First-principles data

1. HoAgTe2 (holmium silver telluride) (space group #113), (100) surface, film thickness 3.5 Å: WC magnetic moment per atom 1.00 μB per atom
2. AuCu2AlS4 (space group I-42m), neutral Al vacancy, 32-atom cell, from the pure elements: r2SCAN meta-GGA E_form 4.71 eV
3. Ba3SrCa2 intermetallic (space group #123): vdW-DF3-opt2 (remark: doubtful: it includes the strain energy of another functional's geometry) formation energy per atom 0.04 eV/atom
4. hafnium diboride (HfB2) (space group #164), Al_{B}, 1-in-36 replacement: r2SCAN meta-GGA lattice parameter a 3.162 angstrom, cell parameter along the c axis 3.494 angstrom, avg. dopant–NN distance (3 neighbors) 1.997 angstrom, relative change in volume per atom 2.101 %
5. Hf3MnN (hafnium manganese nitride) (space group #63), (110) surface, film thickness 9.3 Å: HISS (remark: doubtful: this k-mesh is coarse for a metal) E_vac − EF 3.40 eV
6. (110)-oriented ordered InSe0.5S0.5 surface (space group #31), film thickness 3.8 Å: r2SCAN meta-GGA ionization potential 5.79 eV
7. ScRh4 (space group I4/m), (110) surface, 8.6 Å film: rev-vdW-DF2 (remark: doubtful: it includes the strain energy of another functional's geometry) surface energy per unit area 2.82 J m-2
8. Cs2VF4 (space group I4/mmm), (100) surface, 8.5 Å film: DFT (PBEsol) (remark: not the ground state) magnetic moment per atom 0.43 μB per atom
9. La4HfAs5 (lanthanum hafnium arsenide) (space group #79): vdW-DF-C09 DOS near EF (about ±0.4 eV) 0.261 states/eV per atom
10. CdHg5S2Se4 (space group P1): BLYP (remark: doubtful: it includes the strain energy of another functional's geometry) formation energy per atom -0.32 eV/atom
11. (11-20)-oriented CdInAsS surface (space group #160), film thickness 6.3 Å: HSE06 hybrid DFT calculated Eg (direct) 1.920 eV
12. palladium silicide (Pd2Si) (space group #157), Ge_{Pd} (4-fold site), 1-in-18 replacement: PET-MAD-S 1.6 (machine-learned potential) substitution energy E_sub 2.73 eV
13. Nb2Au12ZnNi (space group I4/mmm): DFT-LDA (remark: doubtful: it includes the strain energy of another functional's geometry) alloy formation enthalpy from the P4/mmm parent compounds NbAu6Ni and NbAu6Zn -0.928 meV per atom
14. LaCoGeN (space group #129): MACE-MPA-0 (machine-learned potential) volume 15.9 Å3/atom
15. MgRh6Si4 (magnesium rhodium silicide) (space group #187), Sb_{Si} (9-fold site), 1-in-12 replacement: r2SCAN meta-GGA DOS near EF (about ±0.4 eV) 0.354 states/eV per atom
16. GeSbTe3 (space group #11): SOGGA (remark: doubtful: it includes the strain energy of another functional's geometry) formation energy per atom -0.07 eV/atom
17. La2ScInO6 (lanthanum scandium indium oxide) (space group #14), (010) surface, film thickness 11.3 Å: DFT (PBEsol) surface energy per unit area 1.17 J m-2
18. BeSnSb2 (beryllium tin antimonide), (110)-oriented film, thickness ≈ 11 Å, indices referred to the ordered cell, As substituted for the outermost Sb: HISS calculated Eg (direct) 0.917 eV
19. FePt5 (space group P-62m), (10-10) surface, 12.4 Å film: HSE03 DOS near EF (about ±0.2 eV) 0.569 states/eV per atom, DOS spin polarization near EF -46.62 %, largest atomic spin magnetic moment 3.811 μB
20. CoNiAl6 (space group P-6m2), Fe substituting for Ni, 1 in 4: revTPSS (remark: doubtful: it includes the strain energy of another functional's geometry) substitution energy E_sub -0.48 eV
21. Be2ZnTe3 (beryllium zinc telluride) (space group #9), (010) surface, film thickness 12.2 Å: r2SCAN meta-GGA ionization potential 5.44 eV
22. RuP3 (ruthenium phosphide) (space group #2), (001) surface, film thickness 10.9 Å: PBEsol+DMFT largest long-lived d-shell local moment in the paramagnetic state 0.077 μB, largest instantaneous d-electron local moment 1.430 μB, quasiparticle mass enhancement 1.060
23. LaYAuZn intermetallic (space group #99), (110) surface, film thickness 5.1 Å: HSE06 hybrid DFT E_vac − EF 3.04 eV
24. (11-20)-oriented rhombohedral KO3I surface (space group #160), film thickness 6.2 Å: DFT (PBEsol) surface energy per unit area 0.19 J m-2